At the r2SCAN+rVV10 level, BiSr3Br3 in Pm-3m shows an electron effective mass of 0.49 m_e.
According to r²SCAN, Y4PbGe3O14 in R-3m has an electron effective mass of 0.50 m_e.
At the r²SCAN level, Ba3V2O8 in R-3m shows an electron effective mass of 2.63 m_e.
At the r²SCAN level, chalcopyrite ZnSiAs2 shows an electron effective mass of 0.35 m_e.
Experimentally, SnSe2 (trigonal, P-3m1) has an electron mass of 0.4 m_e. According to r²SCAN, 4H-SnSe2 has an electron effective mass of 0.27 m_e.
According to HSE06 with spin-orbit coupling where it matters, SrMg5As4 in P-3m1 (carriers: electrons) has an electron effective mass of 0.39 m_e.
At the r2SCAN+rVV10 level, ZnBe2I4Br2 in P42/m shows an electron effective mass of 0.89 m_e.
According to r2SCAN+rVV10, NbSe2Cl2 in C2/m has an electron effective mass of 0.64 m_e.